At the r2SCAN meta-GGA level, Nd2SiO4Se in Pbcm shows a splitting of the top two valence bands of 0.00 eV.
According to HSE06 hybrid DFT, monoclinic NaSeO2 in P2/c has a calculated E_gap of 2.68 eV.
At the r2SCAN meta-GGA level, cubic Ti3Sn in Pm-3n shows a Ti spin moment magnitude (with SOC) of 0.82 Bohr magnetons and a net spin moment μ_S from a spin-orbit calculation of 3.47 μB per formula unit.
According to r2SCAN meta-GGA, Ag2VO2(AsO4) in P-1 has a V/N of 13.1 Å³/atom.
At the r2SCAN meta-GGA level, rhombohedral La4PtAgAu2 in R-3m shows an imaginary dielectric function ε_2 (interband only) at 3 eV of 6.8 and an imaginary dielectric function ε_2 (interband only) at 5 eV of 9.6.
At the r2SCAN meta-GGA level, tetragonal Ti2RhPd in P4/mmm shows a Bader volume averaged over Ti sites of 10.3 Å^3, a Bader volume averaged over Rh sites of 19.7 Å^3 and a Bader volume averaged over Pd sites of 20.2 Å^3.
According to r2SCAN meta-GGA, Y8In2Ga in C2/m has a number of electrons per f.u. not assigned to any atom of 0.19.
According to r2SCAN+U shifted to the HSE06 gap, rhombohedral BaNi2(AsO4)2 in R-3 has a real part of the refractive index at 589 nm with the electric field perpendicular to c of 1.87 and a refractive index along the c axis at 589 nm of 1.85.